Calculated properties

KNaSeO4 in I-4 by r2SCAN shifted to the HSE06 gap => E_onset (direct absorption, α = 1/μm) 6.82 eV, computed optical absorption onset relative to Eg 0.95 eV, E_onset (direct absorption, α = 10/μm) 7.09 eV, direct-transition absorption coefficient α(589 nm) 0.00 per μm, photovoltaic efficiency limit of a 0.5 μm film from direct optical transitions 0.0 %